Computed values

When Ru at the Σ19 (331)[1-10] symmetric tilt grain boundary in fcc Cu (0.9 solute atoms per nm²) is calculated with RPBE (remark: the same calculation in r2SCAN missed its lab check), the E_seg at the most stable site (reference: most stable site in bulk Cu, negative = bound) is -0.06 eV.

We ran RPBE on interphase-boundary diffusion of B along the coincidence-matched Cu(111)/Ru(0001) interface (matched at 13:12 surface cells, rotated by 16.1°, Ru strained by -2.7% and -2.7%) (remark: the same calculation in r2SCAN missed its lab check; an idealized interface) and found that its segregation energy referenced to the solute's lowest-energy site in bulk Cu (negative values favor segregation) is -1.74 eV.

We ran RPBE on interphase-boundary diffusion of S along coincidence-matched Cu(111)/Ta-terminated WC-prototype TaN(0001) (matched at 4:3 surface cells, rotated by 30°, TaN strained by -0.6% and -0.6%) (remark: the same calculation in r2SCAN missed its lab check; an idealized interface) and found that its segregation energy referenced to the solute's lowest-energy site in bulk Cu (negative values favor segregation) is -1.09 eV.